Simulation summary

We ran HSE06 ΔSCF on r2SCAN geometries on the V(Mg)-Ti(Mg) complex in MgO (Fm-3m) (charge 0, atom: O with 1 Ti at 2.00 Å and 5 Mg at 2.14 to 2.25 Å, 2.0 Å from the defect) (remark: such values missed their lab check) and found that its O 1s core-electron binding energy shift (ΔCEBE) relative to the pristine lattice is 0.73 eV.
When the V(Si)-P(Si) complex in zircon-type ZrSiO₄ (charge -3, atom: O with 1 P at 1.55 Å and 2 Zr at 2.20 to 2.39 Å, 1.5 Å from the defect) is calculated with HSE06 ΔSCF on r2SCAN geometries (remark: such values missed their lab check), the O 1s core-electron binding energy shift (ΔCEBE) relative to the pristine lattice is 0.40 eV.
We ran LAK ΔSCF on r2SCAN geometries on an O atom (neighbours Ga at 1.82 Å (which has 4 O), Ga at 1.89 Å (4 O), Ga at 2.23 Å (5 O); 3.09 Å from the defect) at an O vacancy holding one H (charge -1; as H on metal; the missing O was bonded to 1 In and 2 Zn; nearest metals Zn at 1.7 Å, Zn at 1.9 Å, In at 2.3 Å, Ga at 3.3 Å and Ga at 3.7 Å) in amorphous In-Ga-Zn oxide (In:Ga:Zn = 1:2:1) (remark: not checked against measurements; a learned potential made the glass; metals trap two of the electrons, and in HSE06 such forms are almost never as stable as charge +1; without the cell's charged background, about 0.2 eV higher per unit of positive charge) and found that its O 1s core-level binding energy shift relative to the O average in the defect-free film is 0.51 eV.
We ran HSE06 ΔSCF on r2SCAN geometries on an O atom (neighbours Ga at 1.86 Å (which has 5 O), Zn at 1.89 Å (5 O), Zn at 1.90 Å (4 O); 3.94 Å from the defect) at an O vacancy (charge +2; the missing O was bonded to 3 In and 1 Zn; nearest metals Zn at 2.0 Å, In at 2.2 Å, In at 2.6 Å, Zn at 2.8 Å and In at 3.2 Å) in amorphous multicomponent oxide with In, Ga and Zn cations in a mole ratio of 2:1:2 (remark: not checked against measurements; a learned potential made the glass; without the cell's charged background, about 0.2 eV higher per unit of positive charge) and found that its O 1s core-level binding energy shift relative to the O average in the defect-free film is -0.41 eV.
When an O atom (bonded to 2 Si at 1.60 to 1.62 Å with an angle of 125°; 4.2 Å from the defect's centre; 2.8 Å into the amorphous SiO2 from the interface) at an O vacancy (charge 0; 2.9 Å into the amorphous SiO2 from the interface) in a stack of amorphous Al2O3 on amorphous SiO2 is calculated with r2SCAN ΔSCF on HSE06 geometries (remark: atoms' shifts narrowly missed their lab check; one small model of the interface), the defect-induced shift in the O 1s binding energy of the same atom is 0.01 eV.
We ran LAK ΔSCF on r2SCAN geometries on an O atom (of a hydroxyl; neighbours In at 2.28 Å (which has 6 O), In at 2.36 Å (6 O), In at 2.53 Å (4 O); H at 0.995 Å; 0.99 Å from the defect) at interstitial H (charge -1; as a hydroxyl; nearest metals In at 2.4 Å, In at 2.7 Å, In at 2.7 Å, In at 2.8 Å and Zn at 2.8 Å) in amorphous In-Zn oxide (In:Zn = 2:1) (remark: a learned potential made the glass; the structure isn't a minimum in HSE06; it may ionize in a larger cell; metals trap two of the electrons, and in HSE06 such forms are almost never as stable as charge +1; without the cell's charged background, about 0.2 eV higher per unit of positive charge) and found that its O 1s core-level binding energy shift relative to the O average in the defect-free film is 0.68 eV.
We ran LAK ΔSCF on r2SCAN geometries on an O atom (neighbours Ga at 1.78 Å (which has 4 O), Ga at 1.81 Å (4 O); 3.04 Å from the defect) at an O vacancy with one H 2.5 Å away (charge -1; as H on metal; the missing O was bonded to 3 Ga; the metals nearest to the vacant site are Ga at 1.1 Å, Ga at 1.6 Å, Ga at 2.5 Å, Ga at 3.1 Å and Ga at 3.4 Å) in amorphous Ga2O3 (remark: not checked against measurements; a learned potential made the glass; metals trap two of the electrons; without the cell's charged background, about 0.2 eV higher per unit of positive charge) and found that its O 1s core-level binding energy shift relative to the O average in the defect-free film is -0.88 eV.
When a Taᵢ center in m-HfO₂ (charge +3, atom: O with 3 Hf at 2.18 to 2.24 Å, 1 Ta at 2.25 Å and 1 O at 2.62 Å, 2.3 Å from the defect) is calculated with HSE06 ΔSCF on r2SCAN geometries (remark: such values missed their lab check; the ground state's spin is unsure), the O 1s core-level shift relative to the same site in the perfect crystal is 0.83 eV and the O 1s binding energy minus its site-averaged value in the defect-free lattice is 1.09 eV.